1. reaction Rh(MeCp)* + O* → Rh* + cyclo[C(CH3)(O)CHCHCHCH]* on Rh(211): RPBE//rev-vdW-DF2 (remark: the saddle is only one stage's, and another may be higher; a much lower path may exist; DFT didn't follow the whole path) activation barrier from the separately adsorbed reactants 2.25 eV
2. reaction H2O* + Br* → HBr* + OH* on Si-terminated tetragonal MoSi2(112): optB88-vdW//rev-vdW-DF2 (remark: the same calculation in rev-vdW-DF2 missed its lab check; a lower minimum lies just before the saddle; the top lies below the separated reactants or products) activation barrier from the separately adsorbed reactants 0.22 eV
3. reaction Ru(CH2CHCHCH2)(PhEt)* + O* → Ru(PhEt)* + CH2CHCHCH2O* on Ru(10-15), PhEt: ethylbenzene: r2SCAN+rVV10//rev-vdW-DF2 (remark: the same calculation in rev-vdW-DF2 missed its lab check; only an estimate, as no saddle converged) activation barrier from the separately adsorbed reactants 1.05 eV
4. surface step NH3* + O* ⟶ NH2* + OH* on TaSi2(10-12) terminated by Si: rev-vdW-DF2 (remark: this method missed its lab check; the surface itself rearranges; the barrier may be too low, as DFT didn't follow the whole path) activation barrier from the separately adsorbed reactants 0.80 eV
5. the reaction ScCp2* + AlH3Cl* → ScHCp2* + AlH2Cl* on Al/Sc-terminated Al3Sc(111): r2SCAN+rVV10//rev-vdW-DF2 (remark: the same calculation in rev-vdW-DF2 missed its lab check; only an estimate, as no saddle converged) activation barrier from the separately adsorbed reactants 0.03 eV
6. reaction of adsorbed Ti(CH3)Cl3 with adsorbed AlCl3 to give adsorbed Ti(CH3)Cl2 and adsorbed AlCl4 on Al-terminated γ-TiAl(110): rev-vdW-DF2 (remark: this method missed its lab check; further bonds break past the saddle; the top lies below the separated reactants or products) activation barrier from the separately adsorbed reactants 0.72 eV
7. the reaction cyclo[CCCH2CH2CCHCH2CH]* + O* → cyclo[CCCH2CH2CCCH2CH]* + OH* on Ir(111): RPBE//rev-vdW-DF2 activation barrier from the separately adsorbed reactants 1.45 eV
8. step NH(ad) + O(ad) → OH(ad) + N(ad) on the Si termination of PtSi(011) (axis convention b < a < c): optB88-vdW//rev-vdW-DF2 (remark: the same calculation in rev-vdW-DF2 missed its lab check; the surface itself rearranges; the barrier may be too low, as DFT didn't follow the whole path) activation barrier from the separately adsorbed reactants 1.31 eV
9. conversion of adsorbed CH3OH and adsorbed fluorine into adsorbed CH3O and adsorbed HF on Mo(111): optB88-vdW//rev-vdW-DF2 (remark: the same calculation in rev-vdW-DF2 missed its lab check; a lower minimum lies just before the saddle) activation barrier from the separately adsorbed reactants 0.44 eV
10. reaction CoCl* + H* → Co* + HCl* on Si-terminated CoSi2(111): rev-vdW-DF2 (remark: this method missed its lab check) activation barrier from the separately adsorbed reactants 1.31 eV
11. conversion of NH3* and O* to NH2* and OH* on the mixed Mo–N termination of β-Mo2N(001): optB88-vdW//rev-vdW-DF2 (remark: the same calculation in rev-vdW-DF2 missed its lab check; the program warned about an electronic state; a lower minimum lies just before the saddle) activation barrier from the separately adsorbed reactants 0.22 eV
12. conversion of adsorbed CHCHCHCCHO and adsorbed oxygen into adsorbed CHCHCHCCO and adsorbed OH on Cu(111): RPBE//rev-vdW-DF2 activation barrier from the separately adsorbed reactants 1.51 eV
13. reaction NiCp(NO)* + O* → Ni(cyclo[CCHCHCHCH])(NO)* + OH* on Ni(111): RPBE//rev-vdW-DF2 activation barrier from the separately adsorbed reactants 1.44 eV
14. reaction Ir(CH3)F5* + H* → IrF5* + CH4* on the Al/Ir-terminated IrAl(110) surface: rev-vdW-DF2 (remark: this method missed its lab check; only an estimate, as no saddle converged) activation barrier from the separately adsorbed reactants 1.24 eV
15. NiCl2* + SiI3* -> NiCl* + SiClI3* on Si-terminated NiSi2 (111): rev-vdW-DF2 (remark: this method missed its lab check; only an estimate, as no saddle converged; the top lies below the separated reactants or products) activation barrier from the separately adsorbed reactants 0.18 eV
16. MoCl4* + SiI3* -> MoCl3* + SiClI3* on Si-terminated Mo3Si (110): optB88-vdW//rev-vdW-DF2 (remark: the same calculation in rev-vdW-DF2 missed its lab check) activation barrier from the separately adsorbed reactants 1.07 eV
17. the reaction CoCl2* + SiI3* → CoCl* + SiClI3* on Co/Si-terminated CoSi(100): r2SCAN+rVV10//rev-vdW-DF2 (remark: the same calculation in rev-vdW-DF2 missed its lab check; the energy of spin polarization is rev-vdW-DF2's; only an estimate, as no saddle converged; the slab's lower magnetic state isn't used; further bonds break past the saddle; the top lies below the separated reactants or products) activation barrier from the separately adsorbed reactants 0.75 eV
18. surface reaction Al(N(CH3)2)2(ads) + TiBr4(ads) → Al(N(CH3)2)2Br(ads) + TiBr3(ads) on Al-terminated Al3Ti(110): RPBE//rev-vdW-DF2 (remark: the program warned about an electronic state) activation barrier from the separately adsorbed reactants 0.65 eV
19. Al(CH3)3Cl* + WCl5* → Al(CH3)2Cl* + W(CH3)Cl5* on W(110): rev-vdW-DF2 (remark: this method missed its lab check; a bond is so stretched that an adsorbate may be little more than its pieces; the path may not begin at the reactant's pose; only an estimate, as no saddle converged; the top lies below the separated reactants or products) activation barrier from the separately adsorbed reactants 1.89 eV
20. *Al(CH3)3 + *CuI → *Al(CH3)3I + *Cu on Al-terminated θ-phase CuAl2(001): rev-vdW-DF2 (remark: this method missed its lab check; only an estimate, as no saddle converged; further bonds break past the saddle) activation barrier from the separately adsorbed reactants 0.69 eV
21. reaction of adsorbed Al(N(CH3)2) with adsorbed H to form adsorbed Al and adsorbed HN(CH3)2 on the Al/Co-terminated CoAl(110) surface: RPBE//rev-vdW-DF2 (remark: the saddle is only one stage's, and another may be higher; DFT didn't follow the whole path) activation barrier from the separately adsorbed reactants 1.77 eV
22. reaction of adsorbed Ta(NH)Br2 with adsorbed H to form adsorbed Ta(NH)Br and HBr on the N-terminated (10-11) surface of ε-TaN: optB88-vdW//rev-vdW-DF2 (remark: the same calculation in rev-vdW-DF2 missed its lab check; a much lower path may exist; only an estimate, as no saddle converged) activation barrier from the separately adsorbed reactants 3.80 eV
23. reaction SiH4* + Cl* → SiH3* + HCl* on Si-terminated C54-TiSi2(111) precovered with 10.3 Cl per nm², simulation cell of 1.36 nm² in the surface plane: r2SCAN+rVV10//rev-vdW-DF2 (remark: the same calculation in rev-vdW-DF2 missed its lab check on clean surfaces' barriers; the surface itself rearranges; the layer rearranges into a lower form than its reference; the layer has a lower arrangement that the search missed; the layer rearranges into a higher form than its reference, and a lower one may exist; may include a further rebuilding of the surface; a lower path may have been missed; only an estimate, as no saddle converged) activation barrier from the separately adsorbed reactants 2.53 eV
24. the reaction Ti(NH2)F2* + H* → Ti(NH2)F* + HF* on N/Ti-terminated TiN(100): RPBE//rev-vdW-DF2 (remark: freeing the products takes more than this barrier; a reactant or product has no intact minimum) activation barrier from the separately adsorbed reactants 1.62 eV